Computed values

crystal; space group; functional; mean nearest-neighbour (NN) distance of barium for a coordination number of 7 [angstrom]
BaBi2O4; No. 12; r2SCAN+D3(BJ); 2.744